When IrSr2H5 in I4mm, tetragonal is calculated with mBJ, the hole eff. mass (directional harmonic avg.) is 1.269 mₑ.
We ran EV93 on CsSe3 in P-1, triclinic (same cell size and shape as CsS3) and found that its hole eff. mass (directional harmonic avg.) is 1.197 mₑ.
We ran optB86b-vdW on O1-NiO2 in P-3m1 (remark: doubtful: it relaxed to a cell whose proportions differ from the given one's by over 8%) and found that its hole eff. mass (directional harmonic avg.) is 3.373 mₑ.
We ran mTASK on SnPb2MgTe3S in Pm, monoclinic and found that its hole eff. mass (directional harmonic avg.) is 0.160 mₑ.
We ran PBEsol on Mo2AgScO8 in P-3m1, trigonal (remark: doubtful) and found that its hole eff. mass (directional harmonic avg.) is 8.650 mₑ.
When ZnAg2F4 in I4/mmm, tetragonal is calculated with LDA, the hole eff. mass (directional harmonic avg.) is 1.924 mₑ.
When C10H8Br2F2N2Pt in P-1, triclinic (under 0.5 GPa pressure) is calculated with rVV10 (remark: doubtful), the hole eff. mass (directional harmonic avg.) is 3.530 mₑ.
When B7N4P3 in I-4m2 is calculated with PBEsol (remark: doubtful), the hole eff. mass (directional harmonic avg.) is 0.312 mₑ.
We ran r2SCAN+D3(BJ) on C2H8ClN5O in P-1, triclinic (-1.5% axial strain in the [001] direction) (remark: doubtful) and found that its hole eff. mass (directional harmonic avg.) is 3.923 mₑ.
When XeF4 in I4/m, tetragonal (under 4 GPa pressure) is calculated with r2SCAN+D3(BJ), the hole eff. mass (directional harmonic avg.) is 2.165 mₑ, the G_VRH is 20.67 GPa, the Hill-averaged Young's modulus is 53.54 GPa, the elastic stiffness constant C11 is 85.82 GPa and the elastic stiffness constant C12 is 35.93 GPa.
When LuLiO2 in I41/amd, tetragonal is calculated with LDA, the hole eff. mass (directional harmonic avg.) is 0.916 mₑ.
When C14H4S12 in P-1 is calculated with rVV10 (remark: doubtful), the hole eff. mass (directional harmonic avg.) is 1.414 mₑ.
When Hf2CN4 in P-3m1, trigonal ((0001) plane strained biaxially by +3%, remaining dimensions unchanged) is calculated with PBEsol, the hole eff. mass (directional harmonic avg.) is 1.035 mₑ, the strain energy Es is 24.82 meV per atom and the average in-plane stress (tensile positive) is 10.48 GPa.
When MgSn2O3 in Pmn21, orthorhombic is calculated with rev-vdW-DF2, the hole eff. mass (directional harmonic avg.) is 0.551 mₑ.
We ran PBEsol on SnCuLu3Se7 in P63, hexagonal and found that its hole eff. mass (directional harmonic avg.) is 0.578 mₑ.
When CaSb4 in P21/c, monoclinic is calculated with HSE06 (remark: doubtful), the hole eff. mass (directional harmonic avg.) is 0.486 mₑ.